Formula	System	Method	Remark	Initial-state O 1s binding-energy shift (relative to its element's mean in the defect-free film) [eV]	Initial-state O 1s binding-energy shift (relative to the same atom without the defect) [eV]
a-InGaZnO4 (low density, 5.24 g/cc)	O atom (bonded to 3 In and 1 Ga; 3.31 Å from the defect) at interstitial H (charge +1; as a hydroxyl; nearest metals In at 2.4 Å, In at 2.6 Å, Ga at 2.9 Å, Ga at 3.0 Å and Zn at 3.2 Å)	DFT (r2SCAN)	not checked against measurements; a learned potential made the glass; without the cell's charged background, about 0.2 eV higher per unit of positive charge; with the core hole its sign may differ	0.20	0.08